Simulation summary

[DFT-r2SCAN] CdPb3Te2S2 [Pmmm] (remark: doubtful: the cell and its end members may not have kept one structure): enthalpy of mixing ΔH_mix from the Pmmm end members Pb3CdS4 and Pb3CdTe4 = 116.2 meV atom⁻¹